## Sn(100)/Ti-terminated Ti$_2$SC(0001) interface
r2SCAN+rVV10 results
separation work: 3.34 J/m²
work of adhesion W$_{ad}$ (at most 2γ_metal): 1.19 J/m²
Young's contact angle: 0 °
interlayer distance at the interface: 2.30 angstrom

## Ti on top of GaP(100)
r2SCAN with HSE06 band edges results
remark: this method failed a lab check: a barrier's change between two contacts on one III–V crystal; this method failed a lab check: a barrier's change between two nitrides or other such compounds on Si or Ge
barrier height Φ$_{Bn}$: 1.06 eV
barrier height Φ$_{Bp}$: 1.18 eV
expt.: Ti on GaP: Schottky barrier for electrons 1.12 eV (300 K, n-type), Schottky barrier for holes 1.03 eV ((110) face, laterally homogeneous, image-force corrected, I/V)